trigonal TlMg2 in #157, neutral vacancy on the thallium sublattice (site 2 of 2), 54-site supercell
functional: PBEsol
density of states within about 0.4 eV of the Fermi level: 0.373 states/eV per atom

tetragonal PdPt6Ru in #123, cobalt at the palladium position, 1/4 substitution
functional: HSE06
remark: doubtful: the cells may be in different spin or electronic states, so their differences needn't come from the stated change
density of states within about 0.4 eV of the Fermi level: 0.814 states/eV per atom

monoclinic VW3S5Se3 in #6
functional: rev-vdW-DF2
density of states within about 0.4 eV of the Fermi level: 0.288 states/eV per atom

hexagonal Al3N2As in #186, magnesium at the aluminum position (next to 4 N), 1/24 substitution
functional: LDA+SOC
density of states within about 0.4 eV of the Fermi level: 0.111 states/eV per atom